{"formula": "interstitial-type H defect near the boundary of non-crystalline Al2O3 on non-crystalline InGaZnO4", "case": "amorphous InGaZnO4 layer, 0.8 Å away from interface 1, bonded to 1 oxygen when the charge is +1, and to 1 gallium and 1 zinc when it is -1", "xc": "HISS", "remark": "one site in one model; one charge is only metastable; the same calculation in HSE06 missed its lab check", "defect level (+1/-1) above EV of a-InGaZnO4 [eV]": 4.58}
{"formula": "interstitial-type H defect near the boundary of non-crystalline SiO2 on non-crystalline InGaZnO4", "case": "z = 1.0 Å into a-InGaZnO4 (z = 0 at interface 1), nearest bonded atoms 1 O at q = +1 and 2 Ga at q = -1", "xc": "r2SCAN meta-GGA", "remark": "one site in one model; one charge is only metastable; the same calculation in HSE06 missed its lab check", "defect level (+1/0) above EV of a-InGaZnO4 [eV]": 4.64, "defect level (+1/-1) above EV of a-InGaZnO4 [eV]": 2.74}